First-principles data

formula, symmetry, functional, V/N [Å3/atom]
intermetallic CeIn, No. 47, DFT (r2SCAN), 28.6
Hf2CN, No. 166, DFT (r2SCAN), 12.1